DFT results

We ran DFT-PBEsol on Rh2PdSn (#139) and found that its N(E) within ~0.2 eV of EF is 1.291 states/eV per atom and its Fermi-surface average of vF is 2.609 10⁵ m/s.
When Si3CGe2 (#156) is calculated with DFT-PBEsol, the N(E) within ~0.2 eV of EF is 0.150 states/eV per atom.
When a slab model of the (0001) surface of NbNi3 (thickness ≈ 13 Å) is calculated with DFT-r2SCAN, the N(E) within ~0.2 eV of EF is 0.457 states/eV per atom.
When a Ca2Mg3Ir(10-10) slab (#194) (10.2 Å thick) is calculated with vdW-DF-cx, the N(E) within ~0.2 eV of EF is 0.622 states/eV per atom.
We ran DFT-PBEsol on a TiNiCu2(0 0 1) slab (#129) (10.4 Å thick) and found that its N(E) within ~0.2 eV of EF is 0.697 states/eV per atom.
We ran DFT-PBEsol on a Zr2Ag3(1 0 0) slab (#129) (7.0 Å thick) and found that its N(E) within ~0.2 eV of EF is 1.021 states/eV per atom.
We ran optB88-vdW on a Ba3Ge4(0 1 0) slab (#71) (7.5 Å thick) and found that its N(E) within ~0.2 eV of EF is 0.616 states/eV per atom.
When a Ti2NbGe6(0 0 1) slab (#21) (13.5 Å thick) is calculated with DFT-PBEsol, the N(E) within ~0.2 eV of EF is 0.705 states/eV per atom.
When a U2Ni2In(1 0 0) slab (#127) (7.4 Å thick) is calculated with DFT (LDA), the N(E) within ~0.2 eV of EF is 2.392 states/eV per atom, the spin polarization near the Fermi level is 37.54 % and the largest on-site spin moment is 2.049 μB.
We ran DFT-HSE06 on a Zr8Cu(0 0 1) slab (#139) (4.2 Å thick) and found that its N(E) within ~0.2 eV of EF is 0.790 states/eV per atom.
We ran mBEEF on a Ta6Mo(10-11) slab (#148) (8.2 Å thick) and found that its N(E) within ~0.2 eV of EF is 1.116 states/eV per atom.
When the (10-10) surface of Ta4Nb5 (P-3m1) (4.0 Å film) is calculated with r2SCAN+SOC, the N(E) within ~0.2 eV of EF is 1.497 states/eV per atom.
When the (111) surface of Hf3Si (Pm-3m) (12.2 Å film) is calculated with r2SCAN+SOC, the N(E) within ~0.2 eV of EF is 0.939 states/eV per atom.
We ran DFT-HSE06 on a slab model of the (010) surface of W4B3 (thickness ≈ 8 Å) and found that its N(E) within ~0.2 eV of EF is 0.417 states/eV per atom.
We ran DFT (LDA) on a slab model of the (111) surface of NbW (approx. thickness 7 Å, Ta instead of the outermost Nb) and found that its N(E) within ~0.2 eV of EF is 1.264 states/eV per atom.
We ran DFT-r2SCAN on the (001) surface of Ba2NiO4 (I4/mmm) (12.9 Å film) and found that its N(E) within ~0.2 eV of EF is 0.917 states/eV per atom.